Calculated properties

- Ba2IrGe [Cm]: r²SCAN+rVV10 E_coh per atom 4.53 eV atom⁻¹, total density of states (TDOS) at EF 0.80 per eV per atom, γ_band 7.56 mJ/(mol K²), crystallographic density Dx 6.22 g/cc
- Ba3Mg4Zn4 [I-43m]: r²SCAN E_coh per atom 1.81 eV atom⁻¹, total density of states (TDOS) at EF 0.83 per eV per atom, γ_band 21.6 mJ/(mol K²), crystallographic density Dx 3.97 g/cc
- Ba4Rh [P2/m]: r²SCAN+rVV10 E_coh per atom 3.12 eV atom⁻¹, total density of states (TDOS) at EF 0.77 per eV per atom, γ_band 9.05 mJ/(mol K²), crystallographic density Dx 4.31 g/cc
- CsUS2 [P6_3/mmc]: r²SCAN+rVV10 E_coh per atom 5.00 eV atom⁻¹, total density of states (TDOS) at EF 0.17 per eV per atom, γ_band 1.64 mJ/(mol K²), crystallographic density Dx 6.04 g/cc